DFT results

At the GW (G0W0@HSE06) level, a Se_S center (next to 1 In, 2 Mg and 1 Sc) in MgScInS4 (Imma) (sublattice concentration 1/16) shows a computed widest gap near the Fermi level of 1.987 eV and a computed gap between filled and empty levels of 1.987 eV.